Computed values

rev-vdW-DF2 predicts that the reaction Ru(chd)* → Ru(cyclo[CH2CHCHCHCHCH])* + H* on Ru(0001) (chd: 1,3-cyclohexadiene) (remark: this method missed its lab check; the barrier may be too low, as DFT didn't follow the whole path) has an E_a from the adsorbed reactant of 0.55 eV.
r2SCAN+rVV10//rev-vdW-DF2 predicts that the dissociation of adsorbed MoO₂(C₂H₅)Cl into adsorbed MoO₂(C₂H₄)Cl and H on Mo(110) (remark: the same calculation in rev-vdW-DF2 missed its lab check) has an E_a from the adsorbed reactant of 0.71 eV.
RPBE//rev-vdW-DF2 gives the reaction Ni(CH2CHCH2)(Cp)* → Ni(cyclo[CCHCHCHCH])(CH2CHCH2)* + H* on Ni(111) (remark: the reactant is unbound in this method, so this means little) an E_a from the adsorbed reactant of 0.42 eV.
r2SCAN+rVV10//rev-vdW-DF2 gives the reaction TiCpCl2* → TiCl2* + (Cp)* on Si-terminated C54-TiSi2(111) (remark: the same calculation in rev-vdW-DF2 missed its lab check; the saddle is mainly another motion than the bond's breaking) an E_a from the adsorbed reactant of 1.09 eV.
r2SCAN+rVV10//rev-vdW-DF2 gives the dissociation of adsorbed SiCH₃ into adsorbed CH₃ and Si on Cu(111) (remark: the same calculation in rev-vdW-DF2 missed its lab check) an E_a from the adsorbed reactant of 1.64 eV.
rev-vdW-DF2 predicts that the reaction AlCpCl2* → AlCl2* + (Cp)* on Al/Rh-terminated RhAl(110) (remark: this method missed its lab check) has an E_a from the adsorbed reactant of 0.32 eV and a transition-state energy relative to the gas-phase reactant of -2.38 eV.
optB88-vdW//rev-vdW-DF2 gives the decomposition of chemisorbed or physisorbed CH₃NH to surface-bound CH₂NH and H on Ni/Si-terminated NiSi(111) (remark: the same calculation in rev-vdW-DF2 missed its lab check; the barrier may be too low, as DFT didn't follow the whole path) an E_a from the adsorbed reactant of 0.97 eV.
rev-vdW-DF2 predicts that the elementary step cyclo[CCH(O)CH₂CH₂CCHCH₂CH₂]* → cyclo[CCH(O)CH₂CH₂CCHCH₂CH]* + H* on the Rh(111) surface (remark: this method missed its lab check) has an E_a from the adsorbed reactant of 0.27 eV.